Compound; Method; Remark; Minimum adatom–Rh distance in the ground-state adsorption geometry [angstrom]; Adsorption height at the most stable site, measured from the clean surface's topmost atom [angstrom]; Bader partial charge at the energetically preferred site [e]; Unsigned Hirshfeld spin moment of the adatom in its ground-state adsorption site [Bohr magnetons]
single Hf atom adsorbed on Rh(110); DFT-PBEsol; the adatom is metastable, as it's lower once it enters or rearranges the surface; 2.51; 1.27; 1.31; 0.00